DFT results

When cubic AlInO$_{3}$ (Pm$\bar{3}$m, No. 221) (at 9 GPa) is calculated with PBE+D3(BJ), the D(E) averaged from about 0.2 eV below to about 0.2 eV above E$_{F}$ is 0.218 states/eV per atom.
When ZnSe2 (P63/mmc) is calculated with PBE+D3(BJ), the atomic volume is 20.1 Å³/atom.
When CaPbZr2O6 (P4mm) is calculated with PBEsol, the formation enthalpy is -2.93 eV atom⁻¹.
We ran PET-OMAD-S (machine-learned potential) on trigonal Zr$_{2}$TiN$_{3}$ (P$\bar{3}$m1, No. 164) and found that its atomic volume is 11.0 Å³/atom.